First-principles data

With rev-vdW-DF2, we obtain for pseudomorphic Fe on W(100) (remark: the same calculation in r2SCAN+rVV10 missed its lab check on wetting) a film growth energy per atom for ML 1 with unstrained bulk metal as the reference (negative sign = wetting) of -0.59 eV, an energy change per atom on transferring metal from its unstrained bulk to monolayer 2 of 0.08 eV, an energy change per atom on transferring metal from its unstrained bulk to monolayer 3 of 0.15 eV, a first-monolayer wetting energy per unit area relative to the bulk metal (negative = wetting) of -0.95 J m⁻², an E_b per atom at 1 ML vs. free atoms (positive = bound) of 5.63 eV and an energy change per atom on swapping the first monolayer with the substrate's outermost layer of 0.86 eV.
With rev-vdW-DF2, we obtain for a pseudomorphic Ti film on V(100) (remark: the same calculation in r2SCAN+rVV10 missed its lab check on wetting) a film growth energy per atom for ML 1 with unstrained bulk metal as the reference (negative sign = wetting) of -0.48 eV, an energy change per atom on transferring metal from its unstrained bulk to monolayer 2 of 0.21 eV, an energy change per atom on transferring metal from its unstrained bulk to monolayer 3 of 0.04 eV, a first-monolayer wetting energy per unit area relative to the bulk metal (negative = wetting) of -0.86 J m⁻², an E_b per atom at 1 ML vs. free atoms (positive = bound) of 5.86 eV and an energy change per atom on swapping the first monolayer with the substrate's outermost layer of 0.84 eV.
Calculations on an epitaxial Ta film lattice-matched in plane to the bare ZrN(100) substrate with PBEsol (remark: the same calculation in r2SCAN+rVV10 missed its lab check on wetting) yield a film growth energy per atom for ML 1 with unstrained bulk metal as the reference (negative sign = wetting) of 1.44 eV, an energy change per atom on transferring metal from its unstrained bulk to monolayer 2 of -0.43 eV, an energy change per atom on transferring metal from its unstrained bulk to monolayer 3 of -0.32 eV, a first-monolayer wetting energy per unit area relative to the bulk metal (negative = wetting) of 2.20 J m⁻² and an E_b per atom at 1 ML vs. free atoms (positive = bound) of 7.49 eV.
With rev-vdW-DF2, we obtain for a pseudomorphic Ti film on Pd(110) (remark: the same calculation in r2SCAN+rVV10 missed its lab check on wetting) a film growth energy per atom for ML 1 with unstrained bulk metal as the reference (negative sign = wetting) of -1.13 eV, a first-monolayer wetting energy per unit area relative to the bulk metal (negative = wetting) of -1.67 J m⁻², an E_b per atom at 1 ML vs. free atoms (positive = bound) of 6.52 eV and an energy change per atom on swapping the first monolayer with the substrate's outermost layer of -0.86 eV.
Calculations on an epitaxial Mg film lattice-matched in plane to the bare TaC(100) substrate with rev-vdW-DF2 (remark: the same calculation in r2SCAN+rVV10 missed its lab check on wetting) yield a film growth energy per atom for ML 1 with unstrained bulk metal as the reference (negative sign = wetting) of -0.28 eV, an energy change per atom on transferring metal from its unstrained bulk to monolayer 2 of -0.04 eV, an energy change per atom on transferring metal from its unstrained bulk to monolayer 3 of 0.03 eV, a first-monolayer wetting energy per unit area relative to the bulk metal (negative = wetting) of -0.46 J m⁻² and an E_b per atom at 1 ML vs. free atoms (positive = bound) of 1.66 eV.
Calculations on a pseudomorphic Mo film on Ru(0001) with PBEsol (remark: the same calculation in r2SCAN+rVV10 missed its lab check on wetting) yield a film growth energy per atom for ML 1 with unstrained bulk metal as the reference (negative sign = wetting) of 0.17 eV, an energy change per atom on transferring metal from its unstrained bulk to monolayer 2 of 0.34 eV, an energy change per atom on transferring metal from its unstrained bulk to monolayer 3 of 0.42 eV, a first-monolayer wetting energy per unit area relative to the bulk metal (negative = wetting) of 0.43 J m⁻², an E_b per atom at 1 ML vs. free atoms (positive = bound) of 6.95 eV and an energy change per atom on swapping the first monolayer with the substrate's outermost layer of -0.26 eV.
With rev-vdW-DF2, we obtain for a pseudomorphic Rh film on Mo(100) (remark: the same calculation in r2SCAN+rVV10 missed its lab check on wetting) a film growth energy per atom for ML 1 with unstrained bulk metal as the reference (negative sign = wetting) of -0.74 eV, a first-monolayer wetting energy per unit area relative to the bulk metal (negative = wetting) of -1.20 J m⁻², an E_b per atom at 1 ML vs. free atoms (positive = bound) of 6.85 eV and an energy change per atom on swapping the first monolayer with the substrate's outermost layer of 1.16 eV.
Calculations on a pseudomorphic Ru film on Ni(110) with r²SCAN+rVV10 (remark: this method missed its lab check on wetting) yield a film growth energy per atom for ML 1 with unstrained bulk metal as the reference (negative sign = wetting) of 0.69 eV, an energy change per atom on transferring metal from its unstrained bulk to monolayer 2 of 0.55 eV, an energy change per atom on transferring metal from its unstrained bulk to monolayer 3 of 0.73 eV, a first-monolayer wetting energy per unit area relative to the bulk metal (negative = wetting) of 1.30 J m⁻², an E_b per atom at 1 ML vs. free atoms (positive = bound) of 5.98 eV and an energy change per atom on swapping the first monolayer with the substrate's outermost layer of -0.21 eV.
Calculations on pseudomorphic Al on Fe(100) with RPBE (remark: the same calculation in r2SCAN+rVV10 missed its lab check on wetting) yield a film growth energy per atom for ML 1 with unstrained bulk metal as the reference (negative sign = wetting) of -0.92 eV, an energy change per atom on transferring metal from its unstrained bulk to monolayer 2 of 0.01 eV, an energy change per atom on transferring metal from its unstrained bulk to monolayer 3 of 0.03 eV, a first-monolayer wetting energy per unit area relative to the bulk metal (negative = wetting) of -1.81 J m⁻², an E_b per atom at 1 ML vs. free atoms (positive = bound) of 4.08 eV and an energy change per atom on swapping the first monolayer with the substrate's outermost layer of 0.54 eV.
Calculations on pseudomorphic Au/WC(0001) with a clean, W-terminated substrate with r²SCAN+rVV10 (remark: this method missed its lab check on wetting) yield a film growth energy per atom for ML 1 with unstrained bulk metal as the reference (negative sign = wetting) of -0.66 eV, an energy change per atom on transferring metal from its unstrained bulk to monolayer 2 of -0.18 eV, an energy change per atom on transferring metal from its unstrained bulk to monolayer 3 of -0.08 eV, a first-monolayer wetting energy per unit area relative to the bulk metal (negative = wetting) of -1.44 J m⁻² and an E_b per atom at 1 ML vs. free atoms (positive = bound) of 4.48 eV.
With rev-vdW-DF2, we obtain for a pseudomorphic W film on Ag(110) (remark: the same calculation in r2SCAN+rVV10 missed its lab check on wetting) a film growth energy per atom for ML 1 with unstrained bulk metal as the reference (negative sign = wetting) of 3.66 eV, an energy change per atom on transferring metal from its unstrained bulk to monolayer 2 of -0.48 eV, an energy change per atom on transferring metal from its unstrained bulk to monolayer 3 of 0.04 eV, a first-monolayer wetting energy per unit area relative to the bulk metal (negative = wetting) of 4.91 J m⁻², an E_b per atom at 1 ML vs. free atoms (positive = bound) of 5.07 eV and an energy change per atom on swapping the first monolayer with the substrate's outermost layer of -0.98 eV.
Calculations on a pseudomorphic Ir film on Pt(110) with RPBE (remark: the same calculation in r2SCAN+rVV10 missed its lab check on wetting) yield a film growth energy per atom for ML 1 with unstrained bulk metal as the reference (negative sign = wetting) of 0.68 eV, an energy change per atom on transferring metal from its unstrained bulk to monolayer 2 of 0.05 eV, an energy change per atom on transferring metal from its unstrained bulk to monolayer 3 of 0.14 eV, a first-monolayer wetting energy per unit area relative to the bulk metal (negative = wetting) of 0.97 J m⁻², an E_b per atom at 1 ML vs. free atoms (positive = bound) of 5.85 eV and an energy change per atom on swapping the first monolayer with the substrate's outermost layer of -0.38 eV.
With PBEsol, we obtain for a pseudomorphic Cu film on V(100) (remark: the same calculation in r2SCAN+rVV10 missed its lab check on wetting) a film growth energy per atom for ML 1 with unstrained bulk metal as the reference (negative sign = wetting) of -0.17 eV, an energy change per atom on transferring metal from its unstrained bulk to monolayer 2 of -0.10 eV, an energy change per atom on transferring metal from its unstrained bulk to monolayer 3 of 0.09 eV, a first-monolayer wetting energy per unit area relative to the bulk metal (negative = wetting) of -0.31 J m⁻², an E_b per atom at 1 ML vs. free atoms (positive = bound) of 4.25 eV and an energy change per atom on swapping the first monolayer with the substrate's outermost layer of 0.97 eV.
With rev-vdW-DF2, we obtain for a pseudomorphic Ta film on Al(100) (remark: the same calculation in r2SCAN+rVV10 missed its lab check on wetting) a film growth energy per atom for ML 1 with unstrained bulk metal as the reference (negative sign = wetting) of 0.83 eV, an energy change per atom on transferring metal from its unstrained bulk to monolayer 2 of 0.04 eV, an energy change per atom on transferring metal from its unstrained bulk to monolayer 3 of 0.14 eV, a first-monolayer wetting energy per unit area relative to the bulk metal (negative = wetting) of 1.63 J m⁻², an E_b per atom at 1 ML vs. free atoms (positive = bound) of 7.42 eV and an energy change per atom on swapping the first monolayer with the substrate's outermost layer of -1.00 eV.
With r²SCAN+rVV10, we obtain for a pseudomorphic Ta film on Ti(0001) (remark: this method missed its lab check on wetting; the slab's magnetism may be an artefact) a film growth energy per atom for ML 1 with unstrained bulk metal as the reference (negative sign = wetting) of 0.50 eV, an energy change per atom on transferring metal from its unstrained bulk to monolayer 2 of 0.07 eV, an energy change per atom on transferring metal from its unstrained bulk to monolayer 3 of 0.11 eV, a first-monolayer wetting energy per unit area relative to the bulk metal (negative = wetting) of 1.08 J m⁻², an E_b per atom at 1 ML vs. free atoms (positive = bound) of 7.80 eV and an energy change per atom on swapping the first monolayer with the substrate's outermost layer of -0.29 eV.
With rev-vdW-DF2, we obtain for an epitaxial Pd film lattice-matched in plane to the bare TiC(100) substrate (remark: the same calculation in r2SCAN+rVV10 missed its lab check on wetting) a film growth energy per atom for ML 1 with unstrained bulk metal as the reference (negative sign = wetting) of 0.10 eV, an energy change per atom on transferring metal from its unstrained bulk to monolayer 2 of 0.01 eV, an energy change per atom on transferring metal from its unstrained bulk to monolayer 3 of 0.04 eV, a first-monolayer wetting energy per unit area relative to the bulk metal (negative = wetting) of 0.17 J m⁻² and an E_b per atom at 1 ML vs. free atoms (positive = bound) of 3.92 eV.
With rev-vdW-DF2, we obtain for a vanadium film strained to the in-plane lattice constant of monolayer MoS₂ (remark: the same calculation in r2SCAN+rVV10 missed its lab check on wetting) a film growth energy per atom for ML 1 with unstrained bulk metal as the reference (negative sign = wetting) of 1.57 eV, an energy change per atom on transferring metal from its unstrained bulk to monolayer 2 of 0.28 eV, an energy change per atom on transferring metal from its unstrained bulk to monolayer 3 of 0.46 eV and a first-monolayer wetting energy per unit area relative to the bulk metal (negative = wetting) of 2.88 J m⁻².
Calculations on a pseudomorphic Fe film on Ti(0001) with r²SCAN+rVV10 (remark: this method missed its lab check on wetting; the slab's magnetism may be an artefact) yield a film growth energy per atom for ML 1 with unstrained bulk metal as the reference (negative sign = wetting) of 0.41 eV, an energy change per atom on transferring metal from its unstrained bulk to monolayer 2 of 0.29 eV, an energy change per atom on transferring metal from its unstrained bulk to monolayer 3 of 0.41 eV, a first-monolayer wetting energy per unit area relative to the bulk metal (negative = wetting) of 0.88 J m⁻², an E_b per atom at 1 ML vs. free atoms (positive = bound) of 4.47 eV and an energy change per atom on swapping the first monolayer with the substrate's outermost layer of -0.10 eV.
Calculations on pseudomorphic Ir on Ta(110) with r²SCAN+rVV10 (remark: this method missed its lab check on wetting) yield a film growth energy per atom for ML 1 with unstrained bulk metal as the reference (negative sign = wetting) of -0.55 eV, an energy change per atom on transferring metal from its unstrained bulk to monolayer 2 of 0.84 eV, an energy change per atom on transferring metal from its unstrained bulk to monolayer 3 of 0.39 eV, a first-monolayer wetting energy per unit area relative to the bulk metal (negative = wetting) of -1.15 J m⁻², an E_b per atom at 1 ML vs. free atoms (positive = bound) of 8.13 eV and an energy change per atom on swapping the first monolayer with the substrate's outermost layer of 0.02 eV.
Calculations on pseudomorphic Os on V(100) with RPBE (remark: the same calculation in r2SCAN+rVV10 missed its lab check on wetting; the slab's magnetism may be an artefact) yield a film growth energy per atom for ML 1 with unstrained bulk metal as the reference (negative sign = wetting) of -0.37 eV, an energy change per atom on transferring metal from its unstrained bulk to monolayer 2 of 1.10 eV, an energy change per atom on transferring metal from its unstrained bulk to monolayer 3 of 0.38 eV, a first-monolayer wetting energy per unit area relative to the bulk metal (negative = wetting) of -0.65 J m⁻², an E_b per atom at 1 ML vs. free atoms (positive = bound) of 7.96 eV and an energy change per atom on swapping the first monolayer with the substrate's outermost layer of -0.38 eV.
With rev-vdW-DF2, we obtain for pseudomorphic Pt on monolayer WSe2 (remark: the same calculation in r2SCAN+rVV10 missed its lab check on wetting) a film growth energy per atom for ML 1 with unstrained bulk metal as the reference (negative sign = wetting) of 2.40 eV, an energy change per atom on transferring metal from its unstrained bulk to monolayer 2 of 0.28 eV, an energy change per atom on transferring metal from its unstrained bulk to monolayer 3 of 0.15 eV and a first-monolayer wetting energy per unit area relative to the bulk metal (negative = wetting) of 4.06 J m⁻².
With PBEsol, we obtain for a pseudomorphic Re film on Hf(0001) (remark: the same calculation in r2SCAN+rVV10 missed its lab check on wetting) a film growth energy per atom for ML 1 with unstrained bulk metal as the reference (negative sign = wetting) of 1.29 eV, an energy change per atom on transferring metal from its unstrained bulk to monolayer 2 of 0.64 eV, an energy change per atom on transferring metal from its unstrained bulk to monolayer 3 of 0.74 eV, a first-monolayer wetting energy per unit area relative to the bulk metal (negative = wetting) of 2.39 J m⁻², an E_b per atom at 1 ML vs. free atoms (positive = bound) of 7.50 eV and an energy change per atom on swapping the first monolayer with the substrate's outermost layer of -0.92 eV.
Calculations on a pseudomorphic V film on Ni(111) with PBEsol (remark: the same calculation in r2SCAN+rVV10 missed its lab check on wetting) yield a film growth energy per atom for ML 1 with unstrained bulk metal as the reference (negative sign = wetting) of 0.32 eV, an energy change per atom on transferring metal from its unstrained bulk to monolayer 2 of 0.17 eV, an energy change per atom on transferring metal from its unstrained bulk to monolayer 3 of 0.28 eV and a first-monolayer wetting energy per unit area relative to the bulk metal (negative = wetting) of 0.98 J m⁻².
Calculations on pseudomorphic Ti on W(110) with PBEsol (remark: the same calculation in r2SCAN+rVV10 missed its lab check on wetting) yield a film growth energy per atom for ML 1 with unstrained bulk metal as the reference (negative sign = wetting) of -0.71 eV, an energy change per atom on transferring metal from its unstrained bulk to monolayer 2 of 0.07 eV, an energy change per atom on transferring metal from its unstrained bulk to monolayer 3 of 0.06 eV, a first-monolayer wetting energy per unit area relative to the bulk metal (negative = wetting) of -1.62 J m⁻², an E_b per atom at 1 ML vs. free atoms (positive = bound) of 6.54 eV and an energy change per atom on swapping the first monolayer with the substrate's outermost layer of 0.43 eV.
Calculations on a pseudomorphic V film on Nb(100) with rev-vdW-DF2 (remark: the same calculation in r2SCAN+rVV10 missed its lab check on wetting) yield a film growth energy per atom for ML 1 with unstrained bulk metal as the reference (negative sign = wetting) of 0.17 eV, an energy change per atom on transferring metal from its unstrained bulk to monolayer 2 of 0.20 eV, an energy change per atom on transferring metal from its unstrained bulk to monolayer 3 of 0.09 eV, a first-monolayer wetting energy per unit area relative to the bulk metal (negative = wetting) of 0.25 J m⁻² and an energy change per atom on swapping the first monolayer with the substrate's outermost layer of -0.10 eV.
With PBEsol, we obtain for an epitaxial Mo film lattice-matched in plane to the bare TiC(100) substrate (remark: the same calculation in r2SCAN+rVV10 missed its lab check on wetting) a film growth energy per atom for ML 1 with unstrained bulk metal as the reference (negative sign = wetting) of 1.26 eV, an energy change per atom on transferring metal from its unstrained bulk to monolayer 2 of -0.19 eV, an energy change per atom on transferring metal from its unstrained bulk to monolayer 3 of 0.30 eV, a first-monolayer wetting energy per unit area relative to the bulk metal (negative = wetting) of 2.16 J m⁻² and an E_b per atom at 1 ML vs. free atoms (positive = bound) of 5.86 eV.
With r²SCAN+rVV10, we obtain for a pseudomorphic Ir film on Mo(110) (remark: this method missed its lab check on wetting) a film growth energy per atom for ML 1 with unstrained bulk metal as the reference (negative sign = wetting) of -0.39 eV, an energy change per atom on transferring metal from its unstrained bulk to monolayer 2 of 0.59 eV, an energy change per atom on transferring metal from its unstrained bulk to monolayer 3 of 0.28 eV, a first-monolayer wetting energy per unit area relative to the bulk metal (negative = wetting) of -0.89 J m⁻², an E_b per atom at 1 ML vs. free atoms (positive = bound) of 7.97 eV and an energy change per atom on swapping the first monolayer with the substrate's outermost layer of 0.42 eV.
With PBEsol, we obtain for a pseudomorphic Cu film on Mo(100) (remark: the same calculation in r2SCAN+rVV10 missed its lab check on wetting) a film growth energy per atom for ML 1 with unstrained bulk metal as the reference (negative sign = wetting) of -0.29 eV, an energy change per atom on transferring metal from its unstrained bulk to monolayer 2 of -0.14 eV, an energy change per atom on transferring metal from its unstrained bulk to monolayer 3 of 0.21 eV, a first-monolayer wetting energy per unit area relative to the bulk metal (negative = wetting) of -0.47 J m⁻², an E_b per atom at 1 ML vs. free atoms (positive = bound) of 4.36 eV and an energy change per atom on swapping the first monolayer with the substrate's outermost layer of 1.24 eV.
Calculations on a pseudomorphic Nb film on Rh(110) with RPBE (remark: the same calculation in r2SCAN+rVV10 missed its lab check on wetting) yield a film growth energy per atom for ML 1 with unstrained bulk metal as the reference (negative sign = wetting) of -0.51 eV, an energy change per atom on transferring metal from its unstrained bulk to monolayer 2 of 0.26 eV, an energy change per atom on transferring metal from its unstrained bulk to monolayer 3 of 0.20 eV, a first-monolayer wetting energy per unit area relative to the bulk metal (negative = wetting) of -0.77 J m⁻², an E_b per atom at 1 ML vs. free atoms (positive = bound) of 6.89 eV and an energy change per atom on swapping the first monolayer with the substrate's outermost layer of -0.81 eV.
Calculations on a pseudomorphic Au film on Pt(111) with PBEsol (remark: the same calculation in r2SCAN+rVV10 missed its lab check on wetting) yield a film growth energy per atom for ML 1 with unstrained bulk metal as the reference (negative sign = wetting) of -0.29 eV, an energy change per atom on transferring metal from its unstrained bulk to monolayer 2 of -0.04 eV, an energy change per atom on transferring metal from its unstrained bulk to monolayer 3 of 0.04 eV, a first-monolayer wetting energy per unit area relative to the bulk metal (negative = wetting) of -0.70 J m⁻², an E_b per atom at 1 ML vs. free atoms (positive = bound) of 4.02 eV and an energy change per atom on swapping the first monolayer with the substrate's outermost layer of 0.31 eV.
With r²SCAN+rVV10, we obtain for a pseudomorphic Ti film on Ag(110) (remark: this method missed its lab check on wetting) a film growth energy per atom for ML 1 with unstrained bulk metal as the reference (negative sign = wetting) of 0.94 eV, an energy change per atom on transferring metal from its unstrained bulk to monolayer 2 of 0.14 eV, an energy change per atom on transferring metal from its unstrained bulk to monolayer 3 of -0.26 eV, a first-monolayer wetting energy per unit area relative to the bulk metal (negative = wetting) of 1.28 J m⁻², an E_b per atom at 1 ML vs. free atoms (positive = bound) of 3.93 eV and an energy change per atom on swapping the first monolayer with the substrate's outermost layer of -0.43 eV.
Calculations on a pseudomorphic Os film on Fe(110) with RPBE (remark: the same calculation in r2SCAN+rVV10 missed its lab check on wetting) yield a film growth energy per atom for ML 1 with unstrained bulk metal as the reference (negative sign = wetting) of 0.66 eV, an energy change per atom on transferring metal from its unstrained bulk to monolayer 2 of 1.11 eV, an energy change per atom on transferring metal from its unstrained bulk to monolayer 3 of 0.91 eV, a first-monolayer wetting energy per unit area relative to the bulk metal (negative = wetting) of 1.84 J m⁻², an E_b per atom at 1 ML vs. free atoms (positive = bound) of 6.93 eV and an energy change per atom on swapping the first monolayer with the substrate's outermost layer of 0.20 eV.